DFT results

amorphous InGaZnO4, Zn atom (bonded to 4 O; 2.10 Å from the defect) at an O vacancy holding one H (charge +1; as H on metal; the missing O was bonded to 1 In, 1 Ga and 1 Zn; nearest metals Ga at 1.8 Å, Zn at 2.1 Å, In at 2.4 Å, Zn at 3.0 Å and Ga at 3.5 Å) by r2SCAN (remark: such values missed their lab check; a learned potential made the glass; includes a lasting rearrangement of the glass) -> QCC C_Q for Zn-67 20.9 MHz, electric field gradient asymmetry parameter 0.65
the aqueous oxidation of the Si-Si bond of Si(SiH3)2(OH)-SiH3 (a cluster model of silicon) by HO2⁻, 2 further explicit waters, etchant at 1 mol/L, multistep oxidation by PBE0-D3(BJ)/SMD//B3LYP-D4 (remark: this method missed its lab check) -> Gibbs free energy of the reactant complex relative to the separated reactants at 25 °C -9.3 kJ mol⁻¹, free energy of the Si–O bond-forming transition state TS1 relative to the isolated reactants at 25 °C 24.1 kJ mol⁻¹, free energy of the adduct intermediate relative to the isolated reactants at 25 °C 11.0 kJ mol⁻¹, ΔG‡ of TS2 for Si–O formation with Si–Si cleavage, O–O cleavage and H transfer at 25 °C, measured from the separated reactants 12.0 kJ mol⁻¹, free energy of the product complex with respect to the isolated reactants at 25 °C -508.2 kJ mol⁻¹
Ge-doped m-HfO$_{2}$ (P21/c), 25 cat% Ge, fully relaxed Hf$_{24}$Ge$_{8}$O$_{64}$ supercell, one special quasi-random structure by LDA (remark: not checked against measurements; the monoclinic phase is strongly distorted) -> ε$_{∞}$ (mean) 4.93
the gas-phase reaction Mo(CO)5(PH3) → Mo(CO)4(PH3) + CO by a collision-limit estimate on ωB97M(2)//PBE0-D3(BJ) (remark: not checked against measurements) -> upper bound on log10(k∞/s⁻¹) at 200 °C -1.3, upper bound on log10(k∞/s⁻¹) at 300 °C 1.9, upper bound on log10(k∞/s⁻¹) at 400 °C 4.2
stepped Ru(10$\bar{1}$5) with one Ru atom at a depth of 0.8 Å replaced by Mo by RPBE on rescaled rev-vdW-DF2 geometries (remark: the same calculation in rev-vdW-DF2 missed its lab check on pure metals) -> Mo_Ru defect formation energy with chemical potentials from solid Mo and solid Ru -0.33 eV, seg. energy (ref. like site at depth 3.9 Å, negative favors this site) 0.01 eV
thermal ALD of Ni2Si on Ni-terminated δ-Ni2Si(100) (axes b < a < c) from Ni(Me-amd)2, then SiH2Cl2, doses: 10 Pa for 2 s then 100 Pa for 10 s, with 5 s purges, Me-amd: N,N'-dimethylacetamidinate by a mean-field microkinetic model on RPBE//rev-vdW-DF2 (worse than guessing on published processes) (remark: this model missed its lab check; growth from the precursor alone may be false; the precursor already loosens a ligand as it lands; the model has no sink for the precursor's carbon, so any that stays limits growth; some by-products' volatility is assumed; unlimited, CVD-like growth from an endless supply of gas) -> net number of Ni atoms deposited per unit area per cycle at 400 °C 120000 atoms/nm², net number of Si atoms deposited per unit area per cycle at 400 °C 69000 atoms/nm²
an isolated pair of neutral N and Fe atoms, lowest electronic state found, spin-unrestricted by scalar-relativistic Hartree-Fock (remark: unlike r2SCAN's) -> twice the total spin projection (2S_z) at 1.4 Å 5
MoOCl$_{3}$ + SiH$_{3}$Cl abstraction channel of the gas-phase MoOCl$_{4}$ + SiH$_{3}$ reaction by ωB97X-D3(BJ) -> ΔS$_{rxn}$ at 298 K and 1 bar 29.7 J/(mol K), ΣZPE(products) − ΣZPE(reactants) 8.0 kJ mol⁻¹
β-Si$_{3}$N$_{4}$(0001) with surface densities of 6.0 nm⁻² for NH$_{2}$ and 6.0 nm⁻² for NH, gain peak (mostly the symmetric C-H stretch of CH3 bonded to C) in the infrared difference spectrum (after less before, reacting groups only, field normal to the surface, 20 cm-1 line width) of the step N-H* + Hf(NEtMe)4 → N-Hf(NEtMe)3* + HNEtMe, supercell cross-section 1.5 nm² by r²SCAN+rVV10 (remark: not checked against measurements; the product may have lower forms) -> IR intensity gained per cell (single-line equivalent at equal height) 25 km/mol
a 4-atom W cluster on fluorinated α-Al2O3(0001), with 15.3 bridging F per nm², lowest form found, unreacted with the surface by HSE06+D3(BJ)//r²SCAN+rVV10 (remark: the same calculation in r2SCAN+rVV10 missed its lab check) -> energy released per atom when isolated adatoms aggregate into the cluster (positive if exothermic) 2.94 eV, E$_{bind}$ per atom, free-atom reference (positive = stable) 3.27 eV, binding energy relative to separate adsorbed clusters of 2 and 2 atoms (positive if bound) 5.06 eV
cubic elemental silicon (space group Fd$\bar{3}$m), slip by 1/6[11$\bar{2}$] on the (111) plane, glide set, 3% normal compression of the slip plane, enthalpy-type fault energy at the fixed normal stress this strain produces by LDA on r²SCAN geometries (remark: not checked against measurements) -> unstable stacking-fault energy, relaxed only along the normal 1929 mJ/m², generalized stacking fault energy (GSFE) at the end of the slip path, relaxed only normal to the fault plane 64.7 mJ/m²
dissociative electron attachment to gas-phase SiF$_{2}$ClI yielding SiF$_{2}$Cl⁻ + I by CCSD(T)//ωB97X-D3(BJ) (remark: not checked against measurements) -> thermochemical reaction threshold ΔE(0 K) 0.64 eV